Calculated properties

formula	symmetry	method	width of hyperbolic range [eV]	mean interband ε2 from 800 to 2500 nm
Ba2Pt4Sn3As	P-4m2	r2SCAN	0.00	36